compound & symmetry & method & volume [Å³ per atom] \\
\hline
tetragonal CuMnSeI & P4/nmm, tetragonal & r2SCAN meta-GGA & 26.5 \\